We ran GGA-PBE on InSc3O6 [R-3] (remark: doubtful) and found that its hole mass (harmonic mean over directions) is 1.732 m_e.
When Zr3TaC4 [Pm-3m] is calculated with AM05, the volume is 12 Å³/atom.
When CoNi7Si4 [P-3m1] (at p = 15 GPa) is calculated with GGA-PBE, the volume is 10 Å³/atom.
We ran PET-OMat-S (machine-learned potential) on ordered ZnS0.75Se0.25 [Pm] (-0.75% uniaxial strain parallel to [001]) and found that its volume is 21 Å³/atom.
When WTiO4 [I-4m2] (at 5 GPa) is calculated with GGA-PBEsol, the volume is 11 Å³/atom.
We ran GGA-PBEsol on PbGa2O4 [Cc] and found that its calculated smallest direct gap is 3.485 eV.
We ran HSE06 hybrid DFT on WCrO6 [P4mm] (remark: doubtful: the gap is so narrow that the bands may be crossed or inverted) and found that its calculated band gap is 0.1 eV.
We ran WC on AuCuIn8 [C222] (remark: doubtful: the k-mesh, or the interpolation on it, may be too coarse) and found that its density of states within about 0.2 eV of the Fermi level is 0.386 states/eV per atom.
When ordered W0.75Mo0.25SSe [Cm] (biaxial ε∥ = -1.6%, (100) plane) is calculated with SevenNet-l3i5+D3(BJ) (machine-learned potential), the energy relative to the unstrained cell is 6.950 meV/atom and the mean in-plane stress, positive in tension is -3.812 GPa.
When La5Sn3 [P6_3/mcm] ((10-10) biaxial strain, ε∥ = +3%, ε⊥ = 0) is calculated with GGA-PBEsol, the mean distance to the nearest neighbour is 3.300 Å, the shortest distance from Sn to its first shell of neighbours is 3.243 Å and the longest distance from Sn to its first shell of neighbours is 4.129 Å.
We ran PET-OMAD-S (machine-learned potential) on dipotassium trisulfide [Cmc2_1] (biaxial ε∥ = +1.5%, (001) plane) and found that its energy relative to the unstrained cell is 1.232 meV/atom and its mean in-plane stress, positive in tension is 0.521 GPa.
We ran GFN1-xTB (tight binding) on ordered AlP0.8As0.2 [R3m] (remark: without LO-TO splitting) and found that its top optical phonon is 428 cm-1.